Computed values

| Crystal | Symmetry | Functional | Volume [Å³/atom] |
|---|---|---|---|
| Ta₃NbNi₄Si₄ | Pm | DFT (PBEsol) | 13.2 |
| Ta2WB6 | R-3m | DFT (PBEsol) | 8.9 |
| Ru₂CuAl₃ | P4/nmm | r²SCAN+SOC | 13.1 |
| Au3AgIn5 | I-4m2 | DFT (r2SCAN) | 23.1 |
| Nb2Mo5W | Immm | hybrid DFT (HSE06) | 16.0 |
| Cu₄In₃Sn₃Sb₂ | Cm | DFT (PBEsol) | 21.5 |
| Cs₂MgCdSbAs | I2₁2₁2₁ | DFT (r2SCAN) | 34.3 |
| silicon(II) sulfide | Cmc2₁ | r²SCAN+rVV10 | 22.1 |